{"formula": "InZnSbTe", "sg": "R3m", "xc": "r2SCAN+rVV10", "ΔH_f [eV atom⁻¹]": -0.32}
{"formula": "Rh₃WAs₅", "sg": "P2₁/m", "xc": "r2SCAN+rVV10", "ΔH_f [eV atom⁻¹]": -0.39}
{"formula": "LaMnAlO4", "sg": "P1", "xc": "r2SCAN+U", "ΔH_f [eV atom⁻¹]": -3.17}
{"formula": "GaBN₂", "sg": "P2₁", "xc": "DFT (r2SCAN)", "ΔH_f [eV atom⁻¹]": -0.97}